γ-InSe (R3m) with Cl on 6.25% of the Se sites (1.1×10²¹ cm⁻³), bulk layered crystal, periodic array of neutral dopants, site beside 3 In (in its layer's upper half, along z), at the undoped r2SCAN+rVV10 lattice by r²SCAN on r²SCAN+rVV10 geometries (remark: the same calculation in HSE06 missed its lab check) => change from spin-orbit coupling in the optical effective mass (undoped host with as many electrons in rigid bands) 1 %